Relaxed structures from a DFT study of B on Ga's site next to Mg on Ga's site in GaAs (F-43m)

They can include metastable forms, forms that only their symmetry keeps from distorting, and reference structures, such as a clean host or a free molecule. Many lattices were held, and may come from another functional. Learned potentials proposed many of the starting structures, and made any amorphous part.

A supercell with the defect (108 As, 1 B, 106 Ga and 1 Mg atoms, charge -1), relaxed in r2SCAN:
216
Lattice="0 0 -17.0037 17.0042 0 0 0 -17.0043 0" pbc="T T T"
Ga 11.339 -17.002 -17
Ga 2.809 -14.172 -16.977
Ga 8.528 -14.171 -16.98
Ga 14.177 -14.164 -16.991
Ga 0 -11.337 -16.989
Ga 11.336 -11.34 -16.995
Ga 2.828 -8.509 -16.997
Ga 8.505 -8.505 -17.001
Ga 14.169 -8.528 -16.975
Ga 5.666 -5.671 -17
Ga 2.832 -2.832 -17.002
Ga 14.17 -2.809 -16.98
Ga 17.001 -0.001 -16.996
As 1.369 -15.589 -15.555
As 7.088 -15.587 -15.588
As 12.754 -15.586 -15.583
As 4.266 -12.754 -15.602
As 15.587 -12.753 -15.571
As 12.752 -9.967 -15.553
As 1.417 -9.92 -15.577
As 7.091 -9.923 -15.584
As 4.25 -7.086 -15.584
As 9.924 -7.09 -15.583
As 15.587 -7.071 -15.6
As 7.084 -4.252 -15.585
As 1.413 -4.245 -15.584
As 12.753 -4.249 -15.587
As 4.246 -1.413 -15.584
As 9.919 -1.417 -15.589
As 9.962 -12.766 -15.545
As 15.575 -1.374 -15.545
Ga 2.822 -16.997 -14.166
Ga 5.668 -14.172 -14.17
Ga 2.842 -11.367 -14.177
Ga 8.516 -11.343 -14.164
Ga 5.666 -8.51 -14.162
Ga 11.344 -8.516 -14.165
Ga 16.975 -8.496 -14.175
Ga 2.826 -5.671 -14.162
Ga 8.504 -5.673 -14.168
Ga 14.169 -5.669 -14.169
Ga 5.664 -2.833 -14.168
Ga 11.337 -2.834 -14.172
Ga 16.998 -2.821 -14.164
Ga 8.503 0 -14.172
Ga 14.163 -16.939 -14.101
Ga 11.403 -14.177 -14.1
Ga 16.969 -14.158 -14.097
Ga 14.183 -11.373 -14.096
As 4.267 -15.604 -12.753
As 9.918 -15.589 -12.755
As 1.465 -12.787 -12.787
As 7.085 -12.753 -12.753
As 4.242 -9.921 -12.752
As 15.553 -9.872 -12.784
As 1.415 -7.093 -12.752
As 12.737 -7.07 -12.753
As 15.587 -4.251 -12.752
As 9.917 -4.245 -12.754
As 7.091 -1.42 -12.754
As 12.751 -1.419 -12.754
As 9.964 -9.964 -12.741
As 7.095 -7.095 -12.75
As 4.241 -4.241 -12.75
As 1.373 -1.373 -12.743
As 15.416 -15.423 -12.583
As 12.919 -12.926 -12.581
Ga 2.842 -14.177 -11.368
Ga 14.165 -8.495 -11.366
Ga 11.38 -16.961 -11.346
Ga 16.941 -16.937 -11.324
Ga 8.503 -14.171 -11.337
B 14.135 -14.211 -11.301
Ga 11.406 -11.401 -11.323
Mg 16.95 -11.394 -11.31
Ga 5.659 -11.338 -11.336
Ga 2.829 -8.507 -11.309
Ga 8.527 -8.528 -11.336
Ga -0.002 -5.677 -11.336
Ga 5.681 -5.656 -11.335
Ga 11.33 -5.659 -11.338
Ga 2.809 -2.809 -11.337
Ga 8.525 -2.811 -11.337
Ga 14.17 -2.833 -11.336
Ga 5.678 -0.007 -11.338
As 12.879 -15.46 -10.081
As 15.359 -12.977 -10.072
As 1.413 -15.576 -9.924
As 7.085 -15.587 -9.919
As 4.241 -12.751 -9.921
As 9.919 -12.754 -9.919
As 1.439 -9.894 -9.884
As 7.086 -9.922 -9.921
As 12.763 -9.922 -9.923
As 4.263 -7.072 -9.922
As 9.922 -7.087 -9.92
As 15.589 -7.094 -9.919
As 12.753 -4.25 -9.918
As 1.414 -4.25 -9.921
As 7.1 -4.235 -9.921
As 4.248 -1.413 -9.92
As 9.952 -1.384 -9.926
As 15.586 -1.415 -9.919
Ga 14.175 -16.947 -8.56
Ga 11.394 -14.164 -8.561
Ga 16.901 -14.183 -8.574
Ga 14.154 -11.439 -8.574
Ga 2.824 -16.996 -8.511
Ga 8.512 -16.998 -8.506
Ga 5.661 -14.163 -8.511
Ga 2.834 -11.305 -8.5
Ga 8.502 -11.336 -8.502
Ga 0.03 -8.502 -8.498
Ga 5.668 -8.501 -8.503
Ga 11.344 -8.511 -8.509
Ga 2.835 -5.667 -8.502
Ga 8.506 -5.667 -8.504
Ga 14.177 -5.675 -8.51
Ga -0.001 -2.833 -8.502
Ga 5.669 -2.829 -8.505
Ga 11.342 -2.824 -8.506
As 1.367 -12.759 -7.15
As 15.579 -9.969 -7.15
As 4.246 -15.583 -7.091
As 9.958 -15.58 -7.125
As 15.585 -15.6 -7.076
As 7.086 -12.755 -7.086
As 12.74 -12.755 -7.075
As 4.265 -9.922 -7.07
As 9.92 -9.919 -7.086
As 1.414 -7.07 -7.07
As 7.088 -7.083 -7.085
As 12.756 -7.089 -7.09
As 4.253 -4.248 -7.085
As 9.924 -4.247 -7.088
As 15.585 -4.249 -7.086
As 1.417 -1.415 -7.086
As 7.088 -1.411 -7.088
As 12.759 -1.379 -7.124
Ga 5.666 -16.997 -5.673
Ga 11.341 -16.999 -5.68
Ga 2.798 -14.161 -5.707
Ga 8.524 -14.171 -5.692
Ga 14.169 -14.173 -5.672
Ga 5.676 -11.337 -5.658
Ga 11.33 -11.339 -5.663
Ga 16.998 -11.342 -5.696
Ga 2.835 -8.501 -5.668
Ga 8.505 -8.502 -5.668
Ga 14.179 -8.538 -5.707
Ga -0.001 -5.66 -5.657
Ga 5.669 -5.667 -5.668
Ga 11.343 -5.67 -5.672
Ga 2.834 -2.831 -5.669
Ga 8.504 -2.832 -5.671
Ga 14.17 -2.812 -5.691
Ga 17 -0.006 -5.664
As 1.413 -15.583 -4.256
As 7.093 -15.583 -4.262
As 12.753 -15.588 -4.251
As 4.237 -12.758 -4.264
As 15.587 -12.753 -4.256
As 1.41 -9.925 -4.26
As 12.756 -9.922 -4.255
As 9.923 -7.085 -4.251
As 15.581 -7.098 -4.264
As 7.086 -4.249 -4.251
As 12.757 -4.243 -4.261
As 4.251 -1.413 -4.251
As 9.923 -1.413 -4.255
As 9.919 -12.757 -4.249
As 7.092 -9.92 -4.244
As 4.252 -7.084 -4.249
As 1.417 -4.244 -4.244
As 15.584 -1.417 -4.249
Ga 2.831 -16.998 -2.835
Ga 8.503 -17 -2.836
Ga 14.17 -16.999 -2.832
Ga 5.664 -14.17 -2.837
Ga 11.342 -14.17 -2.832
Ga 17 -14.168 -2.834
Ga 2.83 -11.339 -2.837
Ga 8.507 -11.339 -2.831
Ga 14.172 -11.34 -2.834
Ga 5.668 -8.503 -2.832
Ga 11.343 -8.505 -2.834
Ga 17.001 -8.506 -2.836
Ga 2.833 -5.669 -2.832
Ga 8.504 -5.669 -2.834
Ga 14.171 -5.673 -2.836
Ga 5.667 -2.832 -2.834
Ga 11.34 -2.833 -2.836
Ga 17.001 -2.829 -2.831
As 4.239 -15.583 -1.409
As 9.922 -15.587 -1.416
As 15.586 -15.585 -1.414
As 1.413 -12.754 -1.413
As 7.1 -12.76 -1.415
As 12.755 -12.754 -1.414
As 4.251 -9.921 -1.418
As 9.923 -9.923 -1.415
As 15.587 -9.923 -1.413
As 1.415 -7.085 -1.418
As 7.086 -7.086 -1.415
As 12.758 -7.097 -1.408
As 9.921 -4.252 -1.417
As 4.251 -4.25 -1.415
As 15.58 -4.237 -1.414
As 1.413 -1.414 -1.416
As 7.085 -1.415 -1.418
As 12.754 -1.414 -1.415
Ga 5.664 -17.001 0
Ga 5.681 -11.341 -0.009
Ga 11.34 -5.673 0.001
Ga 16.999 -5.657 -0.008
Ga 8.502 -2.835 0
